First-principles data

formula & symmetry & theory & elastic constant C44 [GPa] & Poisson's ratio (Hill average) & longitudinal speed of sound in a polycrystal [km/s] & transverse speed of sound in a polycrystal [km/s] & elastic Debye temperature [K] \\
\hline
CaLaZn & I4mm & SevenNet-l3i5 (machine-learned potential) & 11.65 & 0.304 & 2.851 & 1.514 & 160.6 \\